We ran RPBE on rescaled r2SCAN geometries on a free-standing [0001] nanowire (d = 0.82 nm) of trigonal Pd2Al3 [P-3m1] (17 atoms per unit cell, composition Al10Pd7) (remark: this method missed its lab check on elements' work functions) and found that its work function Φ is 4.29 eV.
When an adlayer of OH on Al/Cu-terminated θ-CuAl2(101) (1.41 nm² cell) is calculated with rev-vdW-DF2, the work function of the adsorbate-covered surface at 0.7 per nm² is 4.39 eV and the mean Bader partial charge summed over each adsorbate, at 0.7 adsorbates per square nanometer is -0.81 e.
We ran rev-vdW-DF2 on an adlayer of AlCl on Al-terminated NiAl(100) (1.0 nm² cell) and found that its work function of the adsorbate-covered surface at 5.0 per nm² is 5.28 eV, its mean Bader partial charge summed over each adsorbate, at 5.0 adsorbates per square nanometer is -0.22 e, its work function of the adsorbate-covered surface at 6.0 per nm² is 5.21 eV, its mean Bader partial charge summed over each adsorbate, at 6.0 adsorbates per square nanometer is -0.24 e, its work function of the adsorbate-covered surface at 7.0 per nm² is 5.29 eV and its mean Bader partial charge summed over each adsorbate, at 7.0 adsorbates per square nanometer is -0.22 e.
When an adlayer of MeCp on Al-terminated D023-ZrAl3(110) (2.45 nm² cell) is calculated with rev-vdW-DF2, the work function of the adsorbate-covered surface at 2.9 per nm² is 3.79 eV, the mean Bader partial charge summed over each adsorbate, at 2.9 adsorbates per square nanometer is -0.80 e, the work function of the adsorbate-covered surface at 4.1 per nm² is 3.98 eV, the mean Bader partial charge summed over each adsorbate, at 4.1 adsorbates per square nanometer is -0.73 e, the work function of the adsorbate-covered surface at 4.5 per nm² is 3.67 eV and the mean Bader partial charge summed over each adsorbate, at 4.5 adsorbates per square nanometer is -0.79 e.